First-principles data

amorphous InGaZnO4 of low density (5.53 g/cm³), Zn atom (bonded to 4 O; to 5 O without the defect; 3.78 Å from the defect) at an O vacancy (charge +2; the missing O was bonded to 2 In and 1 Ga; nearest metals In at 2.4 Å, In at 2.5 Å, Ga at 2.9 Å, Ga at 3.0 Å and Zn at 3.1 Å) | DFT (r2SCAN) (remark: such values missed their lab check; a learned potential made the glass) | ⁶⁷Zn NQCC (C_Q) -22.0 MHz | quadrupole asymmetry parameter η 0.63
amorphous SiO2 with 4.1 OH per nm², reaction O-H* + Ru(tmm)(CO)3 → O-Ru(CO)3(tmm·H)* (Ru(tmm)(CO)3 = tricarbonyl(trimethylenemethane)ruthenium) at a full inhibitor layer of benzotriazole (bound by benzotriazole + OH* → C6H4N3* + H2O; 2.1 per nm²), less one molecule per cell,, 1.45 nm² cell | HSE06-D3(BJ)//r²SCAN+rVV10 (remark: not checked against measurements; one patch of a glass that a learned potential made; the reference layer relaxed to a lower form; the slab has a lower form) | energy of the adsorbed products relative to the separated reactants -0.70 eV